Calculated properties

r2SCAN meta-GGA predicts that Bi2MgHfO6 [P21/c, No. 14] (temp. 300 K) has a frequency at 50% cumulative lattice thermal conductivity for 100 nm grains of 52 cm-1 and a frequency at 90% cumulative lattice thermal conductivity for 100 nm grains of 243 cm-1.